Calculated properties

* bare Ge(100) with asymmetric dimers in a p(2×2) arrangement, reaction ZrCp(NMe2)3 → Zr(C5H5)(NMe2)2* + NMe2* (dissociative adsorption), A = 1.28 nm² per surface cell: r2SCAN+rVV10 zero-point correction to the reaction energy (from the separated reactants to the product) 0.03 eV
* amorphous Si3N4 with 4.3 NH2 and 4.3 NH per nm², etch step (*N)2(*NH)Si(NH2) + HF(g) + H2O(g) → (*N)2(*NH)SiF + H2O(g) + NH3(g) (HF replacing NH2, with H2O as the proton's relay), at the Si that starts bonded to N at 1.71, N at 1.71, N at 1.81 and N at 1.85 Å, whose 1.71 Å bond breaks, 1.16 nm² cell: r2SCAN+rVV10 (remark: its edge-sharing tetrahedra may be unusually reactive; one patch of a glass that a learned potential made; one site of one small amorphous model; the surface is metastable, as it has a lower form) zero-point correction to the reaction energy (from the separated reactants to the separated products) 0.03 eV
* Si(100)-(2×1), with one OH and one H on each dimer, and every OH on the same side of the row, reaction O-H* + O-Zr(C5H5)(NMe2)2* → (O)2Zr(C5H5)(NMe2)* + HNMe2 (later ligand exchange; following O-H* + ZrCp(NMe2)3 → O-Zr(C5H5)(NMe2)2* + HNMe2; the grafted Zr is bonded to one O of the surface), 1.18 nm² cell: r2SCAN+rVV10 (remark: may be largely strain) zero-point correction to the reaction energy (to the separated products) 0.01 eV